Calculated properties

According to vdW-DF-cx, monoclinic Na10In2Se7S (Pm) has a volume of 26.3 Å³ per atom.

At the DFT (PBE) level, cubic TaNb3 (Fm-3m) shows a density of 10.48 g/cm³, a mean distance to the nearest neighbour of 2.870 Å, a lattice constant a of 6.629 Å, a mean distance from Ta to its 8 nearest neighbours of 2.870 Å and a mean distance from Nb to its 8 nearest neighbours of 2.870 Å.

At the DFT (PBE) level, the (100) surface of tetragonal Sr4Bi2O (I4/mmm) (film thickness 5.1 Å) shows an electron affinity of 2.46 eV.

At the HSE06@PBE level, 3R-MoS2 shows a calculated band gap of 1.23 eV.